Computed values

r2SCAN predicts that an interstitial H atom near the interface of a Si3N4 layer on Si(001) (0.4 Å into the amorphous Si3N4 from interface 1, bonded to 1 N at charge +1, bonded to 1 Si at charge -1, Fermi level at the VBM of Si, against H2 molecules) (remark: one site in one model; not checked against measurements) has a formation energy (q = -1) of 1.35 eV. rev-vdW-DF2 gives atomic H adsorbed on Si-terminated tetragonal WSi2(112) precovered with 9.6 H per nm² (1.24 nm² cell) (remark: this method missed its lab check on clean surfaces; the layer rearranges into a higher form than its reference, and a lower one may exist) a formation energy E_f with respect to gaseous H2 of 0.01 eV and a change in adsorption energy relative to the clean surface (positive = weaker binding) of 0.58 eV. r2SCAN predicts that an O vacancy near the interface of HfO2 on Ge(001) (0.4 Å into the amorphous HfO2 from interface 1, the upper (001) face of Ge against HfO2, at a site bonded to 2 Ge + 1 Hf, Fermi level at the VBM of Ge, against O2 molecules) (remark: one site in one model; a nearby site is lower; a lower state of another sort isn't counted; includes a wider rearrangement of the stack; a lower structure may be missing; a broken-symmetry spin state; not checked against measurements) has a formation energy (q = +2) of 3.95 eV. RPBE//rev-vdW-DF2 predicts that SiIN(CH3)2 adsorbed on Si-terminated Mo5Si3(110) (remark: the same calculation in rev-vdW-DF2 missed its lab check) has an E_f vs. CH4(g), NH3(g), SiH4(g), HI(g) and H2(g) of 1.04 eV. HISS gives a Ge vacancy near the interface of HfO2/SiO2 on Si0.75Ge0.25(001) pseudomorphically strained to Si (4.5 Å into the Si0.75Ge0.25 from interface 4, the lower (001) face of Si0.75Ge0.25 against SiO2, at a site bonded to 1 Ge + 3 Si, Fermi level at the VBM of Si0.75Ge0.25, against Ge) (remark: one site in one model; not converged with the cell's size; not checked against measurements) a formation energy (q = +2) of 4.26 eV. HSE06 (relaxed in HSE06) predicts that amorphous indium gallium zinc oxide (In:Ga:Zn = 4:2:3 in atomic ratio) with interstitial oxygen (at a site where it rests at charge 0 as a peroxide ion, with O bonded to In at 2.14 Å, In at 2.25 Å, In at 2.34 Å, and O bonded to In at 2.15 Å, Fermi level at the conduction band minimum, against ½O2) (remark: a learned potential made the glass; not checked against measurements, and a related check on crystals missed; one site in one model; includes a lasting rearrangement of the glass) has a defect formation energy, q = -2 of -0.39 eV. HSE06 predicts that interstitial O near the a-SiO2/a-InGaZnO4 interface in structure model 2 (4.0 Å into the amorphous InGaZnO4 from interface 2, bonded to 2 In + 1 Zn at charge +1, bonded to 2 In + 1 Zn at charge -2, Fermi level at the VBM of amorphous InGaZnO4, against O2 molecules) (remark: one site in one model; the defect moves or rebonds away from this site; not converged with the cell's size; not checked against measurements) has a formation energy (q = -2) of 4.24 eV. optB88-vdW//rev-vdW-DF2 predicts that NH2NH adsorbed on Mo(110) with an I precoverage of 6.2 nm⁻² (1.12 nm² cell) (remark: the same calculation in rev-vdW-DF2 missed its lab check on clean surfaces) has a formation energy relative to NH3(g) and H2(g) of 0.34 eV and a change in adsorption energy relative to the clean surface (positive = weaker binding) of 0.74 eV. HISS predicts that As on Ga's site near the interface of Al2O3 on cation-terminated In0.5Ga0.5As(001) (3.1 Å into the In0.5Ga0.5As from interface 1, the upper cation-terminated (001) face of In0.5Ga0.5As against Al2O3, at a site bonded to 4 As, Fermi level at the VBM of In0.5Ga0.5As, against grey As and α-Ga) (remark: one site in one model; a hybrid's energy for a metal is a doubtful reference; not checked against measurements) has a formation energy (q = +2) of 1.39 eV and a formation energy (q = +1) of 1.78 eV. HISS gives oxygen vacancy (V_O) close to the interface between amorphous La2O3 and amorphous SiO2 (1.5 Å into the amorphous SiO2 from interface 2, at a site bonded to 1 La + 2 Si, Fermi level at the VBM of amorphous La2O3, against O2 molecules) (remark: one site in one model; includes a wider rearrangement of the stack; not converged with the cell's size; not checked against measurements) a formation energy (q = +2) of -0.58 eV, a formation energy (q = +1) of 2.24 eV and a formation energy (q = 0) of 5.42 eV. HISS predicts that interstitial H near the interface of orthorhombic HfO2(100) on amorphous SiO2 (4.0 Å into the orthorhombic HfO2 from interface 2, bonded to 1 O at charge +1, bonded to 3 Hf at charge -2, Fermi level at the VBM of orthorhombic HfO2, against H2 molecules) (remark: one site in one model; its depth differs with its charge; not checked against measurements) has a formation energy (q = -2) of 12.52 eV. r²SCAN+rVV10//rev-vdW-DF2 predicts that CHCHCCHCHC on the (100) surface of rhodium (remark: the same calculation in rev-vdW-DF2 missed its lab check) has a formation energy relative to CH4(g) and H2(g) of 5.60 eV.